At the r²SCAN+U level, Ba3CoTc2O9 (barium cobalt technetium oxide) (space group C2/m, monoclinic) shows a volume of 13.1 Å³/atom. At the DFT-r2SCAN level, Mg5Sn2 (space group Ibam) shows a resistivity times mean free path along worst axis of 17.6 ×10⁻¹⁶ Ω m². At the DFT-r2SCAN level, Ta2Ni3Si (tantalum nickel silicide) (space group P63/mmc, hexagonal) shows a mean Bader basin volume (Ta) of 14.2 Å³, a mean Bader basin volume (Ni) of 11.9 Å³ and a mean Bader basin volume (Si) of 12.8 Å³. According to DFT-r2SCAN, InTaF6 (indium tantalum fluoride) (space group P1, triclinic) has an electrons per atom (filled shells, In 5s) of 1.9, a band centre from the valence band top (filled shells, In 5s) of -0.57 eV, an electrons per atom (filled shells, In 5p) of 0.3, a band centre from the valence band top (filled shells, In 5p) of -4.64 eV, an electrons per atom (filled shells, Ta 5d) of 2.0 and a band centre from the valence band top (filled shells, Ta 5d) of -5.62 eV. According to DFT-HSE06, Tl2FeBr2F2 (space group C2/m, monoclinic) has a sizes of the largest moments within atomic spheres (Fe) of 3.34 μB. According to DFT-r2SCAN, Y2Ni2Ag3 (space group Cmmm) has a states at the Fermi level of 0.49 per eV per atom. According to DFT-r2SCAN, Ba3Ga4Ge2 (space group C2/m) has a wavelength (dip in reflectance) of 490 nm and a reflectance (dip in reflectance) of 39 %. At the r²SCAN+U shifted to the HSE06 gap level, NiP2O7 (space group P21, monoclinic) shows a refractive index at long wavelengths of 2.35, an electronic permittivity of 5.52, a refractive index at 589 nm of 3.16, a birefringence at long wavelengths of 0.395, a birefringence at 589 nm of 1.115 and an onset of direct absorption at 1 per μm of 2.07 eV.